First-principles data

isolated system of one neutral krypton atom and one neutral thallium atom, lowest electronic state found, relative to the separate atoms by scalar-relativistic r2SCAN (remark: not checked against measurements; lacks spin-orbit coupling, which matters here) -> pair interaction energy at an interatomic distance of 3 Å 0.118 eV, pair interaction energy at an interatomic distance of 3.25 Å 0.005 eV, pair interaction energy at an interatomic distance of 3.5 Å -0.031 eV
isolated system of one neutral potassium atom and one neutral iron atom, lowest electronic state found, relative to the separate atoms by scalar-relativistic LDA (remark: not checked against measurements) -> pair interaction energy at an interatomic distance of 1.8 Å 0.659 eV, pair interaction energy at an interatomic distance of 2 Å -0.306 eV, pair interaction energy at an interatomic distance of 2.2 Å -0.806 eV, pair interaction energy at an interatomic distance of 2.4 Å -1.117 eV
isolated system of one neutral indium atom and one neutral platinum atom, lowest electronic state found, relative to the separate atoms by scalar-relativistic r2SCAN (remark: not checked against measurements; lacks spin-orbit coupling, which matters here) -> pair interaction energy at an interatomic distance of 1.1 Å 195.0 eV, pair interaction energy at an interatomic distance of 1.2 Å 125.8 eV, pair interaction energy at an interatomic distance of 1.3 Å 81.26 eV, pair interaction energy at an interatomic distance of 1.4 Å 51.68 eV, pair interaction energy at an interatomic distance of 1.5 Å 31.97 eV, pair interaction energy at an interatomic distance of 1.6 Å 19.04 eV
isolated system of one neutral calcium atom and one neutral cobalt atom, lowest electronic state found, relative to the separate atoms by scalar-relativistic MP2 (remark: not checked against measurements) -> pair interaction energy at an interatomic distance of 0.5 Å 1020.3 eV, pair interaction energy at an interatomic distance of 0.6 Å 534.5 eV, pair interaction energy at an interatomic distance of 0.7 Å 287.0 eV, pair interaction energy at an interatomic distance of 0.8 Å 161.7 eV, pair interaction energy at an interatomic distance of 0.9 Å 94.70 eV, pair interaction energy at an interatomic distance of 1 Å 56.03 eV
an isolated pair of neutral Co and Pd atoms, lowest electronic state found, relative to the separate atoms by scalar-relativistic CCSD(T) (remark: not checked against measurements) -> pair interaction energy at an interatomic distance of 0.7 Å 560.2 eV, pair interaction energy at an interatomic distance of 0.8 Å 322.4 eV, pair interaction energy at an interatomic distance of 0.9 Å 193.9 eV, pair interaction energy at an interatomic distance of 1 Å 119.7 eV, pair interaction energy at an interatomic distance of 1.1 Å 74.50 eV, pair interaction energy at an interatomic distance of 1.2 Å 46.21 eV
isolated system of one neutral platinum atom and one neutral bismuth atom, lowest electronic state found, relative to the separate atoms by scalar-relativistic ωB97M-V (remark: not checked against measurements) -> pair interaction energy at an interatomic distance of 0.45 Å 8358.2 eV, pair interaction energy at an interatomic distance of 0.5 Å 5827.9 eV, pair interaction energy at an interatomic distance of 0.6 Å 3082.0 eV, pair interaction energy at an interatomic distance of 0.7 Å 1751.2 eV, pair interaction energy at an interatomic distance of 0.8 Å 1035.5 eV, pair interaction energy at an interatomic distance of 0.9 Å 633.5 eV
an isolated pair of neutral N and Ge atoms, lowest electronic state found, relative to the separate atoms by scalar-relativistic Hartree-Fock (remark: not checked against measurements) -> pair interaction energy at an interatomic distance of 1.5 Å 0.564 eV
isolated system of one neutral hydrogen atom and one neutral hafnium atom, lowest electronic state found, relative to the separate atoms by scalar-relativistic MP2 (remark: not checked against measurements) -> pair interaction energy at an interatomic distance of 0.3 Å 487.0 eV, pair interaction energy at an interatomic distance of 0.35 Å 332.4 eV, pair interaction energy at an interatomic distance of 0.4 Å 235.2 eV
an isolated pair of neutral K and Ba atoms, lowest electronic state found, relative to the separate atoms by scalar-relativistic r2SCAN (remark: not checked against measurements) -> pair interaction energy at an interatomic distance of 1.2 Å 92.59 eV, pair interaction energy at an interatomic distance of 1.3 Å 66.23 eV, pair interaction energy at an interatomic distance of 1.4 Å 48.07 eV, pair interaction energy at an interatomic distance of 1.5 Å 34.85 eV, pair interaction energy at an interatomic distance of 1.6 Å 25.53 eV, pair interaction energy at an interatomic distance of 1.8 Å 14.02 eV
isolated system of one neutral rhodium atom and one neutral thallium atom, lowest electronic state found, relative to the separate atoms by scalar-relativistic Hartree-Fock (remark: not checked against measurements; lacks spin-orbit coupling, which matters here) -> pair interaction energy at an interatomic distance of 1.1 Å 196.4 eV, pair interaction energy at an interatomic distance of 1.2 Å 130.1 eV, pair interaction energy at an interatomic distance of 1.3 Å 86.90 eV, pair interaction energy at an interatomic distance of 1.4 Å 58.43 eV, pair interaction energy at an interatomic distance of 1.5 Å 39.28 eV, pair interaction energy at an interatomic distance of 1.6 Å 26.18 eV
isolated system of one neutral cadmium atom and one neutral cesium atom, lowest electronic state found, relative to the separate atoms by scalar-relativistic r2SCAN (remark: not checked against measurements) -> pair interaction energy at an interatomic distance of 3.75 Å -0.081 eV
isolated system of one neutral lithium atom and one neutral silver atom, lowest electronic state found, relative to the separate atoms by scalar-relativistic PBE0 (remark: not checked against measurements) -> pair interaction energy at an interatomic distance of 0.8 Å 69.04 eV, pair interaction energy at an interatomic distance of 0.9 Å 43.33 eV, pair interaction energy at an interatomic distance of 1 Å 27.18 eV, pair interaction energy at an interatomic distance of 1.1 Å 17.11 eV, pair interaction energy at an interatomic distance of 1.2 Å 10.79 eV, pair interaction energy at an interatomic distance of 1.3 Å 6.745 eV
isolated system of one neutral ruthenium atom and one neutral xenon atom, lowest electronic state found, relative to the separate atoms by scalar-relativistic ωB97M-V (remark: not checked against measurements) -> pair interaction energy at an interatomic distance of 0.8 Å 664.1 eV, pair interaction energy at an interatomic distance of 0.9 Å 421.9 eV, pair interaction energy at an interatomic distance of 1 Å 274.6 eV, pair interaction energy at an interatomic distance of 1.1 Å 179.2 eV, pair interaction energy at an interatomic distance of 1.2 Å 117.8 eV, pair interaction energy at an interatomic distance of 1.3 Å 78.11 eV
isolated system of one neutral vanadium atom and one neutral germanium atom, lowest electronic state found, relative to the separate atoms by scalar-relativistic r2SCAN (remark: not checked against measurements) -> pair interaction energy at an interatomic distance of 0.25 Å 7938.0 eV, pair interaction energy at an interatomic distance of 0.3 Å 5151.7 eV, pair interaction energy at an interatomic distance of 0.35 Å 3538.5 eV, pair interaction energy at an interatomic distance of 0.4 Å 2507.6 eV, pair interaction energy at an interatomic distance of 0.45 Å 1739.4 eV, pair interaction energy at an interatomic distance of 0.5 Å 1232.2 eV
isolated system of one neutral chromium atom and one neutral niobium atom, lowest electronic state found, relative to the separate atoms by scalar-relativistic Hartree-Fock (remark: not checked against measurements) -> pair interaction energy at an interatomic distance of 0.6 Å 926.5 eV, pair interaction energy at an interatomic distance of 0.7 Å 534.0 eV, pair interaction energy at an interatomic distance of 0.8 Å 300.3 eV, pair interaction energy at an interatomic distance of 0.9 Å 173.5 eV, pair interaction energy at an interatomic distance of 1 Å 103.6 eV, pair interaction energy at an interatomic distance of 1.1 Å 63.55 eV
isolated system of one neutral hydrogen atom and one neutral neon atom, lowest electronic state found, relative to the separate atoms by scalar-relativistic CCSD(T) (remark: not checked against measurements) -> pair interaction energy at an interatomic distance of 0.05 Å 2137.5 eV, pair interaction energy at an interatomic distance of 0.07 Å 1381.4 eV, pair interaction energy at an interatomic distance of 0.1 Å 843.0 eV, pair interaction energy at an interatomic distance of 0.125 Å 604.0 eV, pair interaction energy at an interatomic distance of 0.15 Å 450.3 eV, pair interaction energy at an interatomic distance of 0.2 Å 268.1 eV
an isolated pair of neutral Ca and Se atoms, lowest electronic state found, relative to the separate atoms by scalar-relativistic CCSD(T) (remark: not checked against measurements) -> pair interaction energy at an interatomic distance of 0.4 Å 2420.1 eV, pair interaction energy at an interatomic distance of 0.45 Å 1732.8 eV, pair interaction energy at an interatomic distance of 0.5 Å 1243.9 eV, pair interaction energy at an interatomic distance of 0.6 Å 694.6 eV, pair interaction energy at an interatomic distance of 0.7 Å 426.4 eV, pair interaction energy at an interatomic distance of 0.8 Å 276.8 eV
isolated system of one neutral lutetium atom and one neutral osmium atom, lowest electronic state found, relative to the separate atoms by scalar-relativistic CCSD(T) (remark: not checked against measurements; lacks spin-orbit coupling, which matters here) -> pair interaction energy at an interatomic distance of 2 Å -2.512 eV
isolated system of one neutral strontium atom and one neutral thallium atom, lowest electronic state found, relative to the separate atoms by scalar-relativistic LDA (remark: not checked against measurements; lacks spin-orbit coupling, which matters here) -> pair interaction energy at an interatomic distance of 1.1 Å 175.9 eV, pair interaction energy at an interatomic distance of 1.2 Å 116.9 eV, pair interaction energy at an interatomic distance of 1.3 Å 79.12 eV, pair interaction energy at an interatomic distance of 1.4 Å 54.31 eV, pair interaction energy at an interatomic distance of 1.5 Å 37.69 eV, pair interaction energy at an interatomic distance of 1.6 Å 26.25 eV
isolated system of one neutral cadmium atom and one neutral platinum atom, lowest electronic state found, relative to the separate atoms by scalar-relativistic r2SCAN (remark: not checked against measurements; lacks spin-orbit coupling, which matters here) -> pair interaction energy at an interatomic distance of 1.1 Å 188.9 eV, pair interaction energy at an interatomic distance of 1.2 Å 122.3 eV, pair interaction energy at an interatomic distance of 1.3 Å 78.98 eV, pair interaction energy at an interatomic distance of 1.4 Å 50.84 eV, pair interaction energy at an interatomic distance of 1.5 Å 32.38 eV, pair interaction energy at an interatomic distance of 1.6 Å 20.20 eV
isolated system of one neutral scandium atom and one neutral zinc atom, lowest electronic state found, relative to the separate atoms by scalar-relativistic PBE0 (remark: not checked against measurements) -> pair interaction energy at an interatomic distance of 0.5 Å 1132.0 eV, pair interaction energy at an interatomic distance of 0.6 Å 595.4 eV, pair interaction energy at an interatomic distance of 0.7 Å 339.9 eV, pair interaction energy at an interatomic distance of 0.8 Å 208.3 eV, pair interaction energy at an interatomic distance of 0.9 Å 133.2 eV, pair interaction energy at an interatomic distance of 1 Å 86.63 eV
an isolated pair of neutral Xe and La atoms, lowest electronic state found, relative to the separate atoms by scalar-relativistic Hartree-Fock (remark: not checked against measurements) -> pair interaction energy at an interatomic distance of 1.4 Å 97.84 eV, pair interaction energy at an interatomic distance of 1.5 Å 72.10 eV, pair interaction energy at an interatomic distance of 1.6 Å 53.17 eV, pair interaction energy at an interatomic distance of 1.8 Å 28.73 eV, pair interaction energy at an interatomic distance of 2 Å 15.75 eV, pair interaction energy at an interatomic distance of 2.2 Å 8.770 eV
an isolated pair of neutral P and V atoms, lowest electronic state found, relative to the separate atoms by scalar-relativistic r2SCAN (remark: not checked against measurements) -> pair interaction energy at an interatomic distance of 0.45 Å 1001.9 eV, pair interaction energy at an interatomic distance of 0.5 Å 747.6 eV, pair interaction energy at an interatomic distance of 0.6 Å 445.4 eV, pair interaction energy at an interatomic distance of 0.7 Å 283.8 eV
isolated system of one neutral vanadium atom and one neutral xenon atom, lowest electronic state found, relative to the separate atoms by scalar-relativistic Hartree-Fock (remark: not checked against measurements) -> pair interaction energy at an interatomic distance of 1.3 Å 60.50 eV, pair interaction energy at an interatomic distance of 1.4 Å 42.88 eV, pair interaction energy at an interatomic distance of 1.5 Å 30.85 eV, pair interaction energy at an interatomic distance of 1.6 Å 22.40 eV, pair interaction energy at an interatomic distance of 1.8 Å 11.84 eV, pair interaction energy at an interatomic distance of 2 Å 6.229 eV